Computed values

With r2SCAN, we obtain for RbNa3PbO3 in P21 a D_calc of 3.99 g cm⁻³, a decomposition energy ΔEd (compound minus competing phases) of 51 meV per atom and an atomisation energy per atom of 3.26 eV atom⁻¹. With r2SCAN, we obtain for BaCr2F7 in Cc a D_calc of 4.56 g cm⁻³ and an atomisation energy per atom of 4.86 eV atom⁻¹. Calculations on Zr4H in Pm-3m with r2SCAN yield an E_form of -0.10 eV atom⁻¹. Calculations on P4S14 in P-1 with r2SCAN yield a volume of 31.4 Å³/atom.